Experiment gives unstrained MgAl2O4 (spinel, Fd-3m) a thermal conductivity of 14.6 W/(m K) (298 K).
Q: What does PET-MAD-S 1.6 (machine-learned potential) give for magnesium aluminate spinel (+1.6% uniaxial strain parallel to [110])?
A: The lattice thermal conductivity at 300 K, averaged over x, y and z is 31.09 W/(m·K) and the average κ_L at 300 K (isotopically pure) is 31.47 W/(m·K).

Q: What does r2SCAN meta-GGA give for zincblende magnesium telluride?
A: The lattice thermal conductivity at 300 K, averaged over x, y and z is 18.70 W/(m·K) and the average κ_L at 300 K (isotopically pure) is 19.83 W/(m·K).

Q: What does PET-OMAD-S (machine-learned potential) give for Cd2 S1 Se1 (P6_3mc)?
A: The lattice thermal conductivity at 300 K, averaged over x, y and z is 6.540 W/(m·K), the in-plane (⊥ c) lattice thermal conductivity at 300 K is 6.884 W/(m·K), the c-axis phonon thermal conductivity κ_ph at T = 300 K is 5.853 W/(m·K) and the average κ_L at 300 K (isotopically pure) is 6.712 W/(m·K).

Task: estimate the PET-OMat-S (machine-learned potential) result for Rb1 S2 Y1 (R3m).
Answer: lattice thermal conductivity at 300 K, averaged over x, y and z 3.375 W/(m·K), in-plane (⊥ c) lattice thermal conductivity at 300 K 4.099 W/(m·K), c-axis phonon thermal conductivity κ_ph at T = 300 K 1.928 W/(m·K) and average κ_L at 300 K (isotopically pure) 3.400 W/(m·K)